Simulation summary

Formula & Space group & Case & Method & Remark & Result \\
\hline
Cs3TlGa2O6 & C2/m & - & DFT-HSE06 & - & theoretical E_gap 3.0 eV \\
(112̄0) Cu₂PtRh surface & R3m & film 5.3 angstroms in thickness & r²SCAN+SOC & - & workfunction 4.8 eV \\
(100) CuFrO surface & Cmcm & film 9.1 angstroms in thickness & HISS+SOC & - & theoretical E_gap 1.9 eV \\
HgSSn & P1̄ & neutral vacant S site, 36 atoms per supercell & DFT (LDA) & - & theoretical highest occupied to lowest unoccupied eigenvalue gap 0.000 eV \\
(112̄0) AgBi₆Pt surface & R3̄ & film 3.5 angstroms in thickness & DFT-HSE06 & - & theoretical E_gap 0.0 eV \\
lead dioxide (PbO₂) & Pnma & Re substitutional on Pb, 1 of 8 replaced & DFT-r2SCAN & doubtful & substitution energy -4.0 eV \\
Mn₂Rh₃Sb & P3̄m1 & - & PBEsol+DMFT & - & maximum long-time d-shell magnetic moment in the paramagnetic phase 3.960 μ_B; largest instantaneous d-shell moment m_inst 4.055 μ_B \\
GeIrNi₇Si₇ & Pm & Au substitutional on Ni (site 7 of 7), 1 of 14 replaced & SevenNet-l3i5 (machine-learned potential) & - & substitution energy 1.5 eV \\
Hf4CN & Cmmm & - & MACE-MPA-0 (machine-learned potential) & - & heat of formation -1.0 eV/atom \\
Ba₂Ge₂RhRu & P4̄m2 & - & rev-vdW-DF2 & - & density of states within about 0.4 eV of the Fermi energy 0.571 states/eV per atom \\
IrMnNiV & Pmmm & Ti substitutional on vanadium, 1 of 8 replaced & DFT-PBEsol & doubtful & length of lattice vector a 3.589 angstrom; b 3.666 angstrom; unit-cell parameter c 3.673 angstrom; average distance from the dopant site to its 12 nearest neighbors 2.607 angstrom; volume change per atom 0.632 % \\
O₆UV₂ & P3̄1m & neutral interstitial H atom, 27 atoms per supercell & DFT-r2SCAN & doubtful & density of states within about 0.4 eV of the Fermi energy 0.350 states/eV per atom; spin polarization near E_F 99.98 % \\
(101) Sb₂Sr₂Te surface & I4/mmm & film 16.6 angstroms in thickness & DFT-PBEsol & - & surface energy γ 0.4 J/m2 \\
CoGeMo & Pnma & - & SevenNet-l3i5 (machine-learned potential) & without LO-TO splitting & highest Γ-point phonon frequency 294 1/cm \\
(001) GaPt₂Si surface & P2₁/m & film 6.2 angstroms in thickness & DFT-PBEsol & - & workfunction 3.9 eV \\
Ti2PdAl8 & P4/mmm & Mg substituting for Ti, 1 in 8 & DFT-r2SCAN & - & length of lattice vector a 4.094 angstrom; unit-cell parameter c 10.58 angstrom; average distance from the dopant site to its 12 nearest neighbors 2.857 angstrom; volume change per atom 0.871 % \\